Computed values

Formula, Symmetry, System, Theory, Remark, Result
IrSiY, Pnma, "Hf(Y), Hf doping level: 6.25%", r2SCAN, -, electronic DOS in a window of about ±0.4 eV centered on the Fermi energy 0.368 states/eV per atom
Mg2La3Al7, R-3m, "Zn substituting for Al (7-fold site), 1 in 28", r2SCAN, -, electronic DOS in a window of about ±0.4 eV centered on the Fermi energy 0.394 states/eV per atom
RhB, P63/mmc, "neutral Rh-on-B antisite, 32-atom cell", r2SCAN, -, electronic DOS in a window of about ±0.4 eV centered on the Fermi energy 0.309 states/eV per atom
Co7Fe, Fm-3m, "neutral V(Fe), periodic cell with 32 atoms", r²SCAN+rVV10, -, electronic DOS in a window of about ±0.4 eV centered on the Fermi energy 0.726 states/eV per atom; spin polarization ratio near the Fermi energy -66.53 %; net μ_spin per cell 59.49 μB; largest local magnetic moment (spin contribution) 2.944 μB
V, Im-3m, "Bi substituting for V, 1 in 32", vdW-DF-cx, -, electronic DOS in a window of about ±0.4 eV centered on the Fermi energy 1.475 states/eV per atom
CNb2Si, P63/mmc, -, PBEsol, -, electronic DOS in a window of about ±0.4 eV centered on the Fermi energy 0.382 states/eV per atom
Ag8GaMg8Zn15, I-4m2, -, HISS, -, electronic DOS in a window of about ±0.4 eV centered on the Fermi energy 0.221 states/eV per atom
Au4In5Sn3, Cm, "Cd(In) (site 3 of 5), 1 out of 15", r²SCAN+SOC, -, electronic DOS in a window of about ±0.4 eV centered on the Fermi energy 0.319 states/eV per atom
NiAgAl2, P4/mmm, "neutral Ni-on-Ag antisite, 32-atom cell", r2SCAN, -, electronic DOS in a window of about ±0.4 eV centered on the Fermi energy 0.294 states/eV per atom
La3Pd5Si, C2/m, "Ag(Pd) (12-fold site), 1 out of 20", PBEsol, -, electronic DOS in a window of about ±0.4 eV centered on the Fermi energy 0.524 states/eV per atom
As3La8NP3, R-3m, "neutral V(La) (6-fold site), periodic cell with 30 atoms", BLYP, -, electronic DOS in a window of about ±0.4 eV centered on the Fermi energy 0.406 states/eV per atom
InNZr2, P63/mmc, "W(Zr), W doping level: 25%", TASK, -, electronic DOS in a window of about ±0.4 eV centered on the Fermi energy 0.429 states/eV per atom
2H-tantalum disulfide, -, "Rh(Ta), 1 out of 8", r²SCAN+D3(BJ), "doubtful: the cells may differ in a second way, such as a distortion that only some of them made, so their differences needn't come from the stated change", electronic DOS in a window of about ±0.4 eV centered on the Fermi energy 0.366 states/eV per atom
Ru17Zr, C2/m, middle impurity pair, HSE06, -, electronic DOS in a window of about ±0.4 eV centered on the Fermi energy 0.669 states/eV per atom
Pt6VW, P-6m2, "Au(Pt) (site 2 of 2), 1 out of 18", HSE06, -, electronic DOS in a window of about ±0.4 eV centered on the Fermi energy 0.379 states/eV per atom
Ga2PdPt3Y2, P3m1, "neutral Y(Pt) (next to 3 Ga, 1 Pd, 3 Pt and 4 Y), periodic cell with 32 atoms", r²SCAN+SOC, -, electronic DOS in a window of about ±0.4 eV centered on the Fermi energy 0.464 states/eV per atom
mitrofanovite Pt3Te4, -, "Li(Pt) (next to 3 Pt and 3 Te), 1 out of 12", MS-PBEl, -, electronic DOS in a window of about ±0.4 eV centered on the Fermi energy 0.366 states/eV per atom
Ag5Al3, R3m, "Si(Al) (site 1 of 3), 1 out of 12", LDA, doubtful, electronic DOS in a window of about ±0.4 eV centered on the Fermi energy 0.272 states/eV per atom
Sc4Rh7Ge6, Im-3m, "Si substituting for Ge, 1 in 12", r2SCAN, -, electronic DOS in a window of about ±0.4 eV centered on the Fermi energy 0.408 states/eV per atom
Mo3Re2S7Te3, Cm, "neutral V(S) (site 4 of 7), periodic cell with 30 atoms", rVV10, -, electronic DOS in a window of about ±0.4 eV centered on the Fermi energy 0.251 states/eV per atom
C4TaTi4V3, R3m, -, vdW-DF-C09, -, electronic DOS in a window of about ±0.4 eV centered on the Fermi energy 0.815 states/eV per atom
Hf2Pd9Zr, P4/mmm, "neutral V(Pd) (site 4 of 4), periodic cell with 24 atoms", HSE06, "doubtful: the average over energy may be far from the value at the Fermi level itself, and can even change the other way", electronic DOS in a window of about ±0.4 eV centered on the Fermi energy 0.334 states/eV per atom
Nb4Mo3Ru7, P2/m, "W substituting for Mo (8-fold site), 1 in 6", HSE06, -, electronic DOS in a window of about ±0.4 eV centered on the Fermi energy 0.394 states/eV per atom
BaSe2Te, P4mm, -, HSE06, -, electronic DOS in a window of about ±0.4 eV centered on the Fermi energy 0.173 states/eV per atom
GaLaPd, P-6m2, "Hg(Ga), 1 out of 12", LDA, -, electronic DOS in a window of about ±0.4 eV centered on the Fermi energy 0.770 states/eV per atom
MgPd9Zr2, P4/mmm, "neutral V(Zr), periodic cell with 24 atoms", HSE06, -, electronic DOS in a window of about ±0.4 eV centered on the Fermi energy 0.531 states/eV per atom
Br6MnRbV, P312, "neutral v(Br), periodic cell with 27 atoms", HSE06, -, electronic DOS in a window of about ±0.4 eV centered on the Fermi energy 0.129 states/eV per atom; spin polarization ratio near the Fermi energy 100 %; net μ_spin per cell 22 μB; largest local magnetic moment (spin contribution) 4.641 μB
Al5InSc6, C2/m, "Cd(Al) (site 3 of 3), 1 out of 10", r2SCAN, -, electronic DOS in a window of about ±0.4 eV centered on the Fermi energy 0.506 states/eV per atom
Hf2ZnC, P63/mmc, -, r2SCAN, -, electronic DOS in a window of about ±0.4 eV centered on the Fermi energy 0.510 states/eV per atom
Ir6Mo5Ta, Pmm2, -, MS1, -, electronic DOS in a window of about ±0.4 eV centered on the Fermi energy 0.596 states/eV per atom
SrCuO2, Cmcm, "Cd substituting for Cu, 1 in 8", SG4, -, electronic DOS in a window of about ±0.4 eV centered on the Fermi energy 0.219 states/eV per atom
Ru2Al3, I4/mmm, "Ni substituting for Al (next to 9 Al and 5 Ru), 1 in 27", vdW-DF-cx, -, electronic DOS in a window of about ±0.4 eV centered on the Fermi energy 0.470 states/eV per atom